Computed values

Fe3Nb2Ru (R-3m, #166); r²SCAN + spin-orbit coupling; magnetocrystalline anisotropy coefficient -1.97 MJ/m³; magnetocrystalline anisotropy energy -0.35 meV per magnetic atom
FeIr5 (P4/mmm, #123); r²SCAN + spin-orbit coupling; magnetocrystalline anisotropy coefficient 0.094 MJ/m³; magnetocrystalline anisotropy energy 0.049 meV per magnetic atom
V2AuN (R-3m); r²SCAN + spin-orbit coupling; magnetocrystalline anisotropy coefficient 1.43 MJ/m³; magnetocrystalline anisotropy energy 0.22 meV per magnetic atom
MoMn5Co6 (Immm); r²SCAN + spin-orbit coupling; magnetocrystalline anisotropy coefficient 0.11 MJ/m³; magnetocrystalline anisotropy energy 0.0089 meV per magnetic atom; magnetic anisotropy field HK 0.15 T; magnetic hardness parameter κ 0.20; upper limit of the energy product 200 kJ/m³
CrNb6V (I4/mmm, #139); r²SCAN + spin-orbit coupling; magnetocrystalline anisotropy coefficient 0.089 MJ/m³; magnetocrystalline anisotropy energy 0.037 meV per magnetic atom
Fe5NiRh6 (Cmmm, #65); r²SCAN + spin-orbit coupling; magnetocrystalline anisotropy coefficient 0.18 MJ/m³; magnetocrystalline anisotropy energy 0.030 meV per magnetic atom; magnetic anisotropy field HK 0.26 T; magnetic hardness parameter κ 0.27; upper limit of the energy product 306 kJ/m³
Zr4VRu5 (P4/mmm); r²SCAN + spin-orbit coupling; magnetocrystalline anisotropy coefficient 0.069 MJ/m³; magnetocrystalline anisotropy energy 0.071 meV per magnetic atom
MgMn(SeO4)2 (I-4m2); r²SCAN + spin-orbit coupling; magnetocrystalline anisotropy coefficient 0.0094 MJ/m³; magnetocrystalline anisotropy energy 0.0083 meV per magnetic atom
CuGeMn2Sn (Pmma, #51); r²SCAN + spin-orbit coupling; magnetocrystalline anisotropy coefficient 0.46 MJ/m³; magnetocrystalline anisotropy energy 0.11 meV per magnetic atom
Mn5NiV6 (Immm, #71); r²SCAN + spin-orbit coupling; magnetocrystalline anisotropy coefficient 0.0091 MJ/m³; magnetocrystalline anisotropy energy 0.0008 meV per magnetic atom
Co2InMg6 (Immm, #71); r²SCAN + spin-orbit coupling; magnetocrystalline anisotropy coefficient 0.049 MJ/m³; magnetocrystalline anisotropy energy 0.027 meV per magnetic atom
MnPdTi4 (P4/mmm, #123); r²SCAN + spin-orbit coupling; magnetocrystalline anisotropy coefficient 0.0061 MJ/m³; magnetocrystalline anisotropy energy 0.0036 meV per magnetic atom
NiRh3 (Pmmm); r²SCAN + spin-orbit coupling; magnetocrystalline anisotropy coefficient 0.043 MJ/m³; magnetocrystalline anisotropy energy 0.014 meV per magnetic atom
IrNiS4V (Imma, #74); r²SCAN + spin-orbit coupling; magnetocrystalline anisotropy coefficient 2.10 MJ/m³; magnetocrystalline anisotropy energy 0.76 meV per magnetic atom
Ir4Si3VY2 (P-4m2, #115); r²SCAN + spin-orbit coupling; magnetocrystalline anisotropy coefficient 0.20 MJ/m³; magnetocrystalline anisotropy energy 0.21 meV per magnetic atom
InNb2Ti3 (P4/mmm, #123); r²SCAN + spin-orbit coupling; magnetocrystalline anisotropy coefficient -0.30 MJ/m³; magnetocrystalline anisotropy energy -0.067 meV per magnetic atom
Fe2Rh3Zn (P4/mmm, #123); r²SCAN + spin-orbit coupling; magnetocrystalline anisotropy coefficient 0.19 MJ/m³; magnetocrystalline anisotropy energy 0.046 meV per magnetic atom; magnetic anisotropy field HK 0.35 T; magnetic hardness parameter κ 0.36; upper limit of the energy product 273 kJ/m³
Co2Ge3Sc3 (Cmcm, #63); r²SCAN + spin-orbit coupling; magnetocrystalline anisotropy coefficient 0.17 MJ/m³; magnetocrystalline anisotropy energy 0.069 meV per magnetic atom
AlCo2Ir2V2Zn (P-4m2, #115); r²SCAN + spin-orbit coupling; magnetocrystalline anisotropy coefficient 3.37 MJ/m³; magnetocrystalline anisotropy energy 1.1 meV per magnetic atom
CuFe2Ni5 (I4/mmm, #139); r²SCAN + spin-orbit coupling; magnetocrystalline anisotropy coefficient -0.16 MJ/m³; magnetocrystalline anisotropy energy -0.013 meV per magnetic atom
Fe5Ga (Cmmm); r²SCAN + spin-orbit coupling; magnetocrystalline anisotropy coefficient 0.026 MJ/m³; magnetocrystalline anisotropy energy 0.0023 meV per magnetic atom
Mn4Co8Ga3Al (R-3m); r²SCAN + spin-orbit coupling; magnetocrystalline anisotropy coefficient -0.58 MJ/m³; magnetocrystalline anisotropy energy -0.056 meV per magnetic atom
CoRhZr6 (I4/mmm, #139); r²SCAN + spin-orbit coupling; magnetocrystalline anisotropy coefficient -0.094 MJ/m³; magnetocrystalline anisotropy energy -0.094 meV per magnetic atom
Ca2CuGe4Mn3 (P-4m2, #115); r²SCAN + spin-orbit coupling; magnetocrystalline anisotropy coefficient 0.15 MJ/m³; magnetocrystalline anisotropy energy 0.057 meV per magnetic atom; magnetic anisotropy field HK 1.5 T
CrRu2V5 (I4/mmm, #139); r²SCAN + spin-orbit coupling; magnetocrystalline anisotropy coefficient 0.052 MJ/m³; magnetocrystalline anisotropy energy 0.017 meV per magnetic atom
Y2Cr2O7 (I41/a); r²SCAN + spin-orbit coupling; magnetocrystalline anisotropy coefficient 0.030 MJ/m³; magnetocrystalline anisotropy energy 0.012 meV per magnetic atom
K2LiMnAs2 (Ibam); r²SCAN + spin-orbit coupling; magnetocrystalline anisotropy coefficient 0.14 MJ/m³; magnetocrystalline anisotropy energy 0.13 meV per magnetic atom; magnetic anisotropy field HK 1.1 T; magnetic hardness parameter κ 1.32; upper limit of the energy product 20 kJ/m³
FePd4CuGa2 (P4/mmm); r²SCAN + spin-orbit coupling; magnetocrystalline anisotropy coefficient -0.032 MJ/m³; magnetocrystalline anisotropy energy -0.022 meV per magnetic atom
FeMnV3 (C2/m, #12); r²SCAN + spin-orbit coupling; magnetocrystalline anisotropy coefficient 0.030 MJ/m³; magnetocrystalline anisotropy energy 0.0023 meV per magnetic atom
Au2CrMn (I-4m2, #119); r²SCAN + spin-orbit coupling; magnetocrystalline anisotropy coefficient -1.46 MJ/m³
MoNi5 (P-62m, #189); r²SCAN + spin-orbit coupling; magnetocrystalline anisotropy coefficient -0.26 MJ/m³; magnetocrystalline anisotropy energy -0.036 meV per magnetic atom
Co2Ir3Rh2 (C2/m, #12); r²SCAN + spin-orbit coupling; magnetocrystalline anisotropy coefficient 3.17 MJ/m³; magnetocrystalline anisotropy energy 0.92 meV per magnetic atom